Simulation summary

With DFT-r2SCAN, we obtain for a two-dimensional crystal of magnesium indium selenide (MgIn₂Se₄) an EA of 4.31 eV.
With DFT-PBE, we obtain for a two-dimensional crystal of Sn₅S₉Se (biaxially strained in plane by +1%) (remark: doubtful) an EA of 5.10 eV.
Calculations on a two-dimensional crystal of zirconium diselenide (ZrSe₂) with AM05 yield an EA of 5.14 eV.
Calculations on a sheet of Hf2ZrS6 (+2% biaxial strain in its plane) with HSE06@PBE yield an EA of 4.67 eV.
With HSE06@PBE, we obtain for a two-dimensional crystal of GeBiSbTe₄ an EA of 3.99 eV.
Calculations on a sheet of BSb (+1% biaxial strain in its plane) with DFT (LDA) yield an EA of 4.43 eV.
With DFT-r2SCAN, we obtain for a sheet of Ga2SeS (+3% biaxial strain in its plane) an EA of 4.29 eV.
Calculations on a two-dimensional crystal of molybdenum trioxide (MoO₃) (biaxially strained in plane by +1.5%) with DFT-PBEsol yield an EA of 6.68 eV.
Calculations on a two-dimensional crystal of NaSbSeTe with rev-vdW-DF2 yield an EA of 4.42 eV.
Calculations on a two-dimensional crystal of GeSb₂SeTe₃ with DFT-PBE (remark: doubtful) yield an EA of 4.89 eV.
Calculations on a sheet of Bi2Te3 with rSCAN yield an EA of 4.47 eV.
Calculations on a sheet of Al2SeS with DFT-PBE yield an EA of 3.98 eV.